Computed values

## C8H21Cl2NOPdS2 (P-1)
r2SCAN+rVV10 results
average Bader volume of Cl: 33.4 Å^3

## Al5Ni2Ba (Immm)
r2SCAN meta-GGA results
average Bader volume of Ba: 25.4 Å^3
average Bader volume of Ni: 29.2 Å^3
average Bader volume of Al: 12.5 Å^3

## Ra4CaCl10 (I4/m)
r2SCAN+rVV10 results
average Bader volume of Ra: 30.3 Å^3
average Bader volume of Ca: 14.5 Å^3
average Bader volume of Cl: 33.2 Å^3

## HfTe2 (R-3m)
r2SCAN+rVV10 results
average Bader volume of Hf: 14.8 Å^3
average Bader volume of Te: 40.2 Å^3

## NpLiI6 (P-31m)
r2SCAN+rVV10 results
average Bader volume of Li: 4.0 Å^3
average Bader volume of Np: 20.3 Å^3
average Bader volume of I: 48.3 Å^3

## edenharterite PbTlAs3S6
r2SCAN meta-GGA results
average Bader volume of Tl: 31.5 Å^3
average Bader volume of Pb: 24.5 Å^3
average Bader volume of As: 19.7 Å^3
average Bader volume of S: 27.9 Å^3

## Zr2SrSe4 (Cmcm)
r2SCAN+rVV10 results
average Bader volume of Sr: 18.7 Å^3
average Bader volume of Zr: 14.6 Å^3
average Bader volume of Se: 30.9 Å^3

## V3Cr3Sn2 (R32)
r2SCAN meta-GGA results
average Bader volume of V: 13.4 Å^3
average Bader volume of Cr: 14.4 Å^3
average Bader volume of Sn: 23.6 Å^3

## SrAu4Zn2Al (R-3m)
r2SCAN meta-GGA results
average Bader volume of Sr: 19.4 Å^3
average Bader volume of Au: 25.5 Å^3
average Bader volume of Zn: 14.6 Å^3
average Bader volume of Al: 6.3 Å^3

## FrSb2Se4 (P-1)
r2SCAN+rVV10 results
average Bader volume of Fr: 39.9 Å^3
average Bader volume of Sb: 25.3 Å^3
average Bader volume of Se: 32.8 Å^3

## TaY3O7 (Cmcm)
r2SCAN meta-GGA results
average Bader volume of Y: 12.4 Å^3
average Bader volume of Ta: 8.9 Å^3
average Bader volume of O: 14.1 Å^3

## LiMgIrO4 (Imma)
r2SCAN meta-GGA results
average Bader volume of Li: 3.4 Å^3
average Bader volume of Mg: 4.5 Å^3
average Bader volume of Ir: 11.6 Å^3
average Bader volume of O: 14.3 Å^3

## GaCuPt2Y (I-4m2)
r2SCAN meta-GGA results
average Bader volume of Y: 14.4 Å^3
average Bader volume of Pt: 23.9 Å^3
average Bader volume of Cu: 13.0 Å^3
average Bader volume of Ga: 13.5 Å^3

## CrCoTeO6 (P-31c)
r2SCAN+U results
average Bader volume of Co: 9.3 Å^3
average Bader volume of Cr: 6.9 Å^3
average Bader volume of Te: 8.5 Å^3
average Bader volume of O: 11.9 Å^3

## VCoS2 (Pnma)
r2SCAN meta-GGA results
average Bader volume of Co: 12.0 Å^3
average Bader volume of V: 10.2 Å^3
average Bader volume of S: 19.6 Å^3

## AuCo6P4 (P-6m2)
r2SCAN meta-GGA results
average Bader volume of Co: 9.6 Å^3
average Bader volume of Au: 16.4 Å^3
average Bader volume of P: 12.4 Å^3

## Au4AgPd3 (C2/m)
r2SCAN meta-GGA results
average Bader volume of Pd: 15.7 Å^3
average Bader volume of Ag: 15.5 Å^3
average Bader volume of Au: 17.3 Å^3

## PtSrGe3 (I4mm)
r2SCAN meta-GGA results
average Bader volume of Sr: 18.4 Å^3
average Bader volume of Pt: 25.2 Å^3
average Bader volume of Ge: 19.8 Å^3

## VLiCs2O4 (Cmc21)
r2SCAN meta-GGA results
average Bader volume of Cs: 34.3 Å^3
average Bader volume of Li: 3.1 Å^3
average Bader volume of V: 7.5 Å^3
average Bader volume of O: 18.1 Å^3

## LaRhSn2 (Cmcm)
r2SCAN meta-GGA results
average Bader volume of La: 23.2 Å^3
average Bader volume of Rh: 23.0 Å^3
average Bader volume of Sn: 25.6 Å^3

## AlZr3B4 (Pmmm)
r2SCAN meta-GGA results
average Bader volume of Zr: 13.1 Å^3
average Bader volume of Al: 15.9 Å^3
average Bader volume of B: 10.9 Å^3

## Ba2SiTe2Se2 (P21/m)
r2SCAN+rVV10 results
average Bader volume of Ba: 28.0 Å^3
average Bader volume of Si: 11.4 Å^3
average Bader volume of Te: 47.7 Å^3
average Bader volume of Se: 35.0 Å^3

## Rh3YC (Pm-3m)
r2SCAN meta-GGA results
average Bader volume of Y: 13.2 Å^3
average Bader volume of Rh: 16.9 Å^3
average Bader volume of C: 7.7 Å^3

## ordered Cs0.5K0.5ReO4 (R-3m)
r2SCAN meta-GGA results
average Bader volume of Cs: 36.0 Å^3
average Bader volume of K: 19.4 Å^3
average Bader volume of Re: 11.9 Å^3
average Bader volume of O: 18.9 Å^3